Cd4Mg2SSe5 (Pm), neutral V_Se defect (site 3 of 5), 48-atom supercell, referenced to the pure elements
functional: LDA
remark: doubtful: it includes the strain energy of another functional's geometry
formation enthalpy: 3.23 eV